{"compound": "V2MoFe", "space_group": "Pmma", "method": "vdW-DF", "remark": "doubtful", "net magnetization [μB/atom]": 0.12}